Calculated properties

Within LAK on r²SCAN geometries, an O atom (bonded to 2 In and 2 Zn; 2.95 Å from the defect) at interstitial H (charge -1; as H on metal; nearest metals Zn at 1.6 Å, Zn at 2.4 Å, In at 2.7 Å, In at 3.3 Å and In at 3.4 Å) in amorphous In-Zn oxide (In:Zn = 2:1) (remark: such values missed their lab check; a learned potential made the glass; usually not the lowest form at this charge) is found to have a ¹⁷O quadrupolar coupling constant C_Q of -2.09 MHz. An O atom (bonded to 1 In and 2 Ga at 1.81 to 2.09 Å) in amorphous In-Ga oxide (In:Ga = 1:5) (defect-free, quenched sample 4) was studied in r2SCAN meta-GGA (remark: such values missed their lab check; a learned potential made the glass), where its ¹⁷O quadrupolar coupling constant C_Q equals 6.43 MHz and its electric field gradient asymmetry parameter equals 0.27. An O atom (bonded to 1 In and 2 Ga; 3.25 Å from the defect) at an O vacancy with one H 2.1 Å away (charge -1; as H on metal; the missing O was bonded to 2 In and 1 Ga; the metals nearest to the vacant site are Ga at 1.5 Å, In at 1.7 Å, In at 2.3 Å, Ga at 3.8 Å and In at 3.9 Å) in a-In–Ga–Zn–O with cation ratio In:Ga:Zn = 2:1:1 was studied in LAK on r²SCAN geometries (remark: such values missed their lab check; a learned potential made the glass; metals trap two of the electrons, and in HSE06 such forms are almost never as stable as charge +1), where its ¹⁷O quadrupolar coupling constant C_Q equals 4.54 MHz. An O atom (bonded to 1 In, 1 Ga and 1 Zn; 3.04 Å from the defect) at an O vacancy holding two H (charge 0; as two H on metals; the missing O was bonded to 2 In and 2 Zn; nearest metals In at 2.0 Å, Zn at 2.0 Å, Zn at 2.2 Å, In at 2.7 Å and Ga at 3.3 Å) in amorphous InGaZnO4 generated with a cooling rate of 3 K/ps was studied in r2SCAN meta-GGA (remark: such values missed their lab check; a learned potential made the glass), where its ¹⁷O quadrupolar coupling constant C_Q equals 4.73 MHz and its electric field gradient asymmetry parameter equals 0.09. An O atom (bonded to 1 In and 2 Ga; 3.20 Å from the defect) at an O vacancy with one H 3.4 Å away (charge +1; as H on metal; the missing O was bonded to 1 In and 3 Ga; the metals nearest to the vacant site are Ga at 1.8 Å, Ga at 2.0 Å, Ga at 2.2 Å, In at 2.7 Å and Ga at 3.3 Å) in non-crystalline In-Ga oxide of metal composition In:Ga = 1:2 was studied in HSE06 on r²SCAN geometries (remark: such values missed their lab check; a learned potential made the glass), where its ¹⁷O quadrupolar coupling constant C_Q equals 5.69 MHz. Within HSE06 on r²SCAN geometries, an O atom (bonded to 4 Zn; 3.53 Å from the defect) at interstitial H (charge +1; as a hydroxyl; nearest metals In at 2.5 Å, Zn at 2.5 Å, Zn at 2.6 Å, Zn at 2.8 Å and Zn at 2.8 Å) in non-crystalline In-Zn oxide of metal composition In:Zn = 1:5 (remark: such values missed their lab check; a learned potential made the glass; includes a lasting rearrangement of the glass; the sign means little, as η is near 1) is found to have a ¹⁷O quadrupolar coupling constant C_Q of 2.02 MHz. Within r2SCAN meta-GGA, an O atom (bonded to 2 In and 1 Ga; 3.21 Å from the defect) at an O vacancy (charge 0; the missing O was bonded to 3 In and 1 Ga; nearest metals Ga at 1.7 Å, In at 1.9 Å, In at 2.4 Å, In at 2.9 Å and In at 3.5 Å) in amorphous In-Ga-Zn oxide (In:Ga:Zn = 10:1:1) (remark: such values missed their lab check; a learned potential made the glass) is found to have a ¹⁷O quadrupolar coupling constant C_Q of 4.90 MHz and an electric field gradient asymmetry parameter of 0.46. An O atom (bonded to 2 In and 2 Ga; 3.93 Å from the defect) at interstitial H (charge -1; as a hydroxyl; nearest metals Ga at 2.3 Å, Ga at 2.4 Å, In at 2.6 Å, In at 2.8 Å and Ga at 3.0 Å) in non-crystalline In-Ga oxide of metal composition In:Ga = 2:1 was studied in HSE06 on r²SCAN geometries (remark: such values missed their lab check; a learned potential made the glass; it may ionize in a larger cell; metals trap two of the electrons, and in HSE06 such forms are almost never as stable as charge +1; includes a lasting rearrangement of the glass; the sign means little, as η is near 1), where its ¹⁷O quadrupolar coupling constant C_Q equals -1.94 MHz. Within HSE06 on r²SCAN geometries, an O atom (bonded to 2 In, 1 Ga and 1 Zn; to 1 In, 1 Ga and 1 Zn without the defect; 3.20 Å from the defect) at an O vacancy (charge 0; the missing O was bonded to 1 In, 1 Ga and 2 Zn; nearest metals Ga at 1.3 Å, Zn at 1.8 Å, Zn at 1.9 Å, In at 2.4 Å and In at 3.3 Å) in a-In–Ga–Zn–O with cation ratio In:Ga:Zn = 2:3:1 (remark: such values missed their lab check; a learned potential made the glass) is found to have a ¹⁷O quadrupolar coupling constant C_Q of 3.68 MHz. An O atom (bonded to 1 In, 1 Ga and 2 Zn; 2.54 Å from the defect) at interstitial H (charge -1; as H on metal; nearest metals Zn at 1.7 Å, Zn at 1.7 Å, Zn at 2.6 Å, Zn at 2.7 Å and Zn at 3.0 Å) in amorphous In-Ga-Zn oxide (In:Ga:Zn = 2:1:3) was studied in HSE06 on r²SCAN geometries (remark: such values missed their lab check; a learned potential made the glass; usually not the lowest form at this charge; includes a lasting rearrangement of the glass), where its ¹⁷O quadrupolar coupling constant C_Q equals -2.90 MHz. Within LAK on r²SCAN geometries, an O atom (bonded to 4 In; 3.89 Å from the defect) at interstitial H (charge -1; as H on metal; nearest metals In at 1.9 Å, In at 2.0 Å, In at 2.8 Å, In at 3.3 Å and In at 3.6 Å) in amorphous In2O3 (remark: such values missed their lab check; a learned potential made the glass; usually not the lowest form at this charge) is found to have a ¹⁷O quadrupolar coupling constant C_Q of 2.70 MHz. An O atom (bonded to 3 In; 2.77 Å from the defect) at an O vacancy holding two H (charge 0; as two H on metals; the missing O was bonded to 2 In and 2 Ga; nearest metals Ga at 2.2 Å, Ga at 2.2 Å, In at 2.3 Å, In at 2.8 Å and In at 3.4 Å) in non-crystalline In-Ga oxide of metal composition In:Ga = 1:1 was studied in r2SCAN meta-GGA (remark: such values missed their lab check; a learned potential made the glass), where its ¹⁷O quadrupolar coupling constant C_Q equals -3.26 MHz and its electric field gradient asymmetry parameter equals 0.87. An O atom (bonded to 1 Ga and 2 Zn at 1.91 to 1.97 Å) in a-In–Ga–Zn–O with cation ratio In:Ga:Zn = 2:1:2 (quenched, defect-free, sample ID 6) was studied in r2SCAN meta-GGA (remark: such values missed their lab check; a learned potential made the glass), where its ¹⁷O quadrupolar coupling constant C_Q equals -1.88 MHz and its electric field gradient asymmetry parameter equals 0.41. An O atom (bonded to 2 In and 1 Zn; 3.29 Å from the defect) at interstitial H (charge -1; as H on metal; nearest metals In at 1.8 Å, In at 2.7 Å, Zn at 2.9 Å, In at 2.9 Å and Zn at 3.5 Å) in non-crystalline In-Zn oxide of metal composition In:Zn = 1:1 was studied in LAK on r²SCAN geometries (remark: such values missed their lab check; a learned potential made the glass; the structure isn't a minimum in HSE06; usually not the lowest form at this charge), where its ¹⁷O quadrupolar coupling constant C_Q equals 4.91 MHz. An O atom (bonded to 2 In and 1 Ga; 4.00 Å from the defect) at an O vacancy holding one H (charge +1; as H on metal; the missing O was bonded to 3 In; nearest metals In at 2.0 Å, In at 2.1 Å, In at 2.3 Å, Zn at 2.8 Å and Ga at 3.3 Å) in amorphous In-Ga-Zn oxide (In:Ga:Zn = 3:1:1) was studied in LAK on r²SCAN geometries (remark: such values missed their lab check; a learned potential made the glass; includes a lasting rearrangement of the glass), where its ¹⁷O quadrupolar coupling constant C_Q equals 4.67 MHz. Within HSE06 on r²SCAN geometries, an O atom (bonded to 1 In and 3 Zn; 2.85 Å from the defect) at an O vacancy holding one H (charge +1; as H on metal; the missing O was bonded to 1 In and 3 Zn; nearest metals Zn at 1.7 Å, Zn at 2.0 Å, Zn at 2.3 Å, In at 2.8 Å and In at 3.1 Å) in non-crystalline In-Zn oxide of metal composition In:Zn = 1:2 (remark: such values missed their lab check; a learned potential made the glass; includes a lasting rearrangement of the glass) is found to have a ¹⁷O quadrupolar coupling constant C_Q of -1.98 MHz. Within r2SCAN meta-GGA, an O atom (bonded to 1 Ga and 2 Zn; 3.85 Å from the defect) at an O vacancy (charge +2; the missing O was bonded to 1 Ga and 3 Zn; nearest metals Zn at 2.3 Å, Zn at 2.8 Å, Zn at 3.3 Å, Zn at 3.3 Å and Zn at 3.6 Å) in non-crystalline Ga-Zn oxide of metal composition Ga:Zn = 1:2 (remark: such values missed their lab check; a learned potential made the glass; includes a lasting rearrangement of the glass) is found to have a ¹⁷O quadrupolar coupling constant C_Q of 5.29 MHz and an electric field gradient asymmetry parameter of 0.14. Within HSE06 on r²SCAN geometries, an O atom (bonded to 2 In and 2 Ga; 3.41 Å from the defect) at an O vacancy holding one H (charge -1; as H on metal; the missing O was bonded to 1 In, 1 Ga and 1 Zn; nearest metals In at 1.9 Å, Ga at 2.0 Å, Zn at 2.4 Å, In at 2.5 Å and Ga at 3.0 Å) in amorphous In-Ga-Zn oxide (In:Ga:Zn = 3:2:1) (remark: such values missed their lab check; a learned potential made the glass; it may ionize in a larger cell; metals trap two of the electrons, and in HSE06 such forms are almost never as stable as charge +1; includes a lasting rearrangement of the glass) is found to have a ¹⁷O quadrupolar coupling constant C_Q of -3.62 MHz. An O atom (neighbours Ga at 1.91 Å (which has 5 O), In at 2.07 Å (5 O), In at 2.17 Å (5 O); 2.17 Å from the defect) at an O vacancy (charge 0; the missing O was bonded to 3 In and 1 Ga; nearest metals In at 1.8 Å, In at 2.0 Å, Ga at 2.1 Å, In at 2.7 Å and Ga at 3.7 Å) in non-crystalline In-Ga oxide of metal composition In:Ga = 3:1 was studied in LAK on r²SCAN geometries (remark: such values missed their lab check; a learned potential made the glass; it may ionize in a larger cell), where its ¹⁷O quadrupolar coupling constant C_Q equals 5.93 MHz and its electric field gradient asymmetry parameter equals 0.28. Within r2SCAN meta-GGA, an O atom (bonded to 1 In and 2 Ga at 1.85 to 2.20 Å) in a-In–Ga–Zn–O with cation ratio In:Ga:Zn = 1:4:1 (quenched, defect-free, sample ID 3) (remark: such values missed their lab check; a learned potential made the glass) is found to have a ¹⁷O quadrupolar coupling constant C_Q of 5.54 MHz and an electric field gradient asymmetry parameter of 0.48. An O atom (bonded to 3 Ga; 3.28 Å from the defect) at an O vacancy (charge +2; the missing O was bonded to 2 Ga and 1 Zn; nearest metals Zn at 2.0 Å, Ga at 2.2 Å, Ga at 2.9 Å, Zn at 3.3 Å and Ga at 3.5 Å) in amorphous Ga-Zn oxide (Ga:Zn = 1:1) was studied in LAK on r²SCAN geometries (remark: such values missed their lab check; a learned potential made the glass), where its ¹⁷O quadrupolar coupling constant C_Q equals 5.71 MHz. An O atom (bonded to 3 In and 1 Zn; 2.70 Å from the defect) at an O vacancy with one H 2.8 Å away (charge -1; as H on metal; the missing O was bonded to 3 In; the metals nearest to the vacant site are In at 1.5 Å, In at 1.9 Å, In at 2.3 Å, In at 2.8 Å and In at 3.4 Å) in amorphous In-Zn oxide (In:Zn = 5:1) was studied in HSE06 on r²SCAN geometries (remark: such values missed their lab check; a learned potential made the glass; metals trap two of the electrons, and in HSE06 such forms are almost never as stable as charge +1), where its ¹⁷O quadrupolar coupling constant C_Q equals -2.05 MHz. An O atom (bonded to 1 Ga and 3 Zn; 2.72 Å from the defect) at an O vacancy holding one H (charge +1; as H on metal; the missing O was bonded to 1 Ga and 2 Zn; nearest metals Zn at 1.7 Å, Zn at 1.9 Å, Ga at 2.4 Å, Zn at 2.8 Å and Zn at 2.8 Å) in non-crystalline Ga-Zn oxide of metal composition Ga:Zn = 1:5 was studied in LAK on r²SCAN geometries (remark: such values missed their lab check; a learned potential made the glass), where its ¹⁷O quadrupolar coupling constant C_Q equals -2.55 MHz. An O atom (bonded to 4 Zn; 3.53 Å from the defect) at an O vacancy (charge 0; the missing O was bonded to 1 In, 1 Ga and 2 Zn; nearest metals Zn at 1.8 Å, In at 1.9 Å, Zn at 1.9 Å, Ga at 2.5 Å and Zn at 3.4 Å) in a-In–Ga–Zn–O with cation ratio In:Ga:Zn = 1:1:2 was studied in r2SCAN meta-GGA (remark: such values missed their lab check; a learned potential made the glass; the sign means little, as η is near 1), where its ¹⁷O quadrupolar coupling constant C_Q equals -0.65 MHz and its electric field gradient asymmetry parameter equals 0.93.